Simulation summary

Compound & System & Theory & Remark & Result \\
\hline
interstitial H in amorphous In-Ga-Mg-O with an In:Ga:Mg atomic ratio of 1:1:1 & average over sites & HSE06 (relaxed in HSE06) & a learned potential made the glass; not checked against measurements; leaves out levels buried in the valence band, so may be too shallow; some of its traps are shallow in r2SCAN, and may ionise in a larger cell & filled Kohn-Sham defect level relative to the conduction band minimum (charge -1, as a hydroxyl beside two trapped electrons) -1.42 eV \\
vacant O site in amorphous In–Ga–Sn oxide (In:Ga:Sn = 4:1:1) & average over sites & HSE06 (relaxed in HSE06) & a learned potential made the glass; probably too shallow; leaves out levels buried in the valence band, so may be too shallow; some of its traps are shallow in r2SCAN, and may ionise in a larger cell & filled Kohn-Sham defect level relative to the conduction band minimum (charge 0) -1.08 eV \\
O vacancy in amorphous In2O3 (in cells of 150 atoms) & average over sites & r2SCAN meta-GGA & a learned potential made the glass; probably too shallow; leaves out levels buried in the valence band, so may be too shallow; some of its traps are shallow in r2SCAN, and may ionise in a larger cell & filled Kohn-Sham defect level relative to the conduction band minimum (charge 0) -0.18 eV \\